Dy2O2Te (I4/mmm) / r²SCAN with spin–orbit coupling / intrinsic carrier concentration at 900 K: 6.5e+16 cm⁻³
MnCr2S4 (C2/m) / r²SCAN / r.m.s. amplitude of vibration of manganese parallel to the a axis at 298 K: 0.084 Å / rms displacement u_rms of Mn along [010] at T = 298 K: 0.106 Å / u_rms of Mn along c at 298 K: 0.106 Å / r.m.s. amplitude of vibration of chromium parallel to the a axis at 298 K: 0.078 Å / rms displacement u_rms of Cr along [010] at T = 298 K: 0.073 Å / u_rms of Cr along c at 298 K: 0.074 Å
Si3As4 (P-43m) / r²SCAN (remark: signs depend on the cell's orientation) / ionic Pockels coefficient r41: 0.33 pm/V
MgGaAlTeSe3 (P1), temperature: 300 K / r²SCAN+rVV10 / 100 × F_cubic/F_harmonic at classical thermal displacements: 18 / four-phonon scattering as a percentage of all scattering of heat-carrying phonons: 7 / percent of lattice heat conduction due to interband phonon tunneling: 1
CdIn2SiAs4 (I-42m) / r²SCAN+rVV10 (remark: without LO-TO splitting) / highest phonon wavenumber at q = 0 (without LO–TO splitting): 377 cm-1
Tl4V2O7 (P-3m1) / r²SCAN / avg. on-site spring constant k of Tl: 44 N/m / avg. on-site spring constant k of V: 755 N/m / avg. on-site spring constant k of O: 209 N/m
B2S2O9 (C2) / r²SCAN+rVV10 / pressure coefficient dω/dp of the highest optical phonon: 5.3 cm-1/GPa / Grueneisen coefficient of the highest-lying vibrational mode: 0.11 / min. Grüneisen γ (modes ≥ 50 cm-1): -0.06 / bulk modulus B: 30 GPa
WRu3 (P-6m2), temperature: 300 K / r²SCAN / median group velocity of heat-carrying phonons along the direction of highest thermal conductivity: 1.7 km s⁻¹ / median lifetime of heat-carrying phonons along the direction of highest thermal conductivity: 12 ps